First-principles data

## Ir<sub>7</sub>Al<sub>3</sub> (C2/m), -1% equibiaxial strain in (010)
PET-OMat-S (machine-learned potential) results
V/N: 14 Å3/atom